Computed values

corundum (Al2O3), Ru substitutional on Al (Ru_Al), charge -2, spin 1/2, about C1 symmetry, nucleus: O with 4 Al at 1.79 to 2.09 Å, 4.31 Å from the atom with the most spin by r²SCAN on HSE06 geometries (remark: this charge is never the stable one; in a test radical the isotropic part was over 25% off the all-electron value) -> a_iso(¹⁷O) -6.79 MHz, A_dip(¹⁷O) (A∥ = A_iso + 2A_dip) -0.46 MHz
HfO2 (space group Pca21), defect pair of a Si substitutional on Hf and a Si substitutional on Hf (Si_Hf–Si_Hf), charge -1, spin 1/2, about C1 symmetry, nucleus: O with 3 Hf at 2.05 to 2.19 Å, 2.74 Å from the atom with the most spin by PBEsol on HSE06 geometries (remark: this charge is never the stable one; the electron may be partly the host's own) -> a_iso(¹⁷O) -18.0 MHz, A_dip(¹⁷O) (A∥ = A_iso + 2A_dip) -2.99 MHz, ¹⁷O quadrupole coupling constant 1.57 MHz, site spin magnetisation (Voronoi-cell integration) 0.033 electrons
baddeleyite (ZrO2), defect pair of a N substitutional on O and a C substitutional on O (N_O–C_O), charge 0, spin 1/2, on the O site with 4 Zr at a mean 2.21 Å and the O site with 3 Zr at a mean 2.09 Å, about C1 symmetry, nucleus: O with 4 Zr at 2.12 to 2.28 Å, 3.4 Å from the atom with the most spin by HSE06 hybrid DFT (remark: this charge is never the stable one) -> a_iso(¹⁷O) -8.24 MHz, A_dip(¹⁷O) (A∥ = A_iso + 2A_dip) -2.22 MHz, ¹⁷O quadrupole coupling constant -1.03 MHz, η_Q 0.48, site spin magnetisation (Voronoi-cell integration) 0.017 electrons, integrated s spin density inside the atomic PAW sphere 0.001 electrons
HfZrO4 (space group Pc), defect pair of a Ta substitutional on Hf and a La substitutional on Zr (Ta_Hf–La_Zr), polar orthorhombic phase, Hf and Zr in alternate (001) planes, charge -1, spin 1/2, about C1 symmetry, nucleus: O with 1 Ta at 2.07 Å, 2 Zr at 2.13 to 2.25 Å and 1 Hf at 2.29 Å, 2.07 Å from the atom with the most spin by DD-PBE0 on HSE06 geometries -> a_iso(¹⁷O) 1.86 MHz, A_dip(¹⁷O) (A∥ = A_iso + 2A_dip) -3.12 MHz, ¹⁷O quadrupole coupling constant -1.66 MHz, site spin magnetisation (Voronoi-cell integration) 0.029 electrons